Simulation summary

When C7H3KN2O6 (C2/c) is calculated with r²SCAN+rVV10, the quadrupole coupling size (N) is 1.18 MHz and the highest NQR line (N) is 0.902 MHz.
When Zn2Pd9Mg (P4/mmm, tetragonal) is calculated with DFT (r2SCAN), the field gradient Vzz (Mg) is 0.04 ×10²¹ V/m², the field gradient Vzz (Zn) is -0.11 ×10²¹ V/m², the field gradient's asymmetry (Zn) is 0.00, the quadrupole coupling size (Zn) is 0.316 MHz and the highest NQR line (Zn) is 0.095 MHz.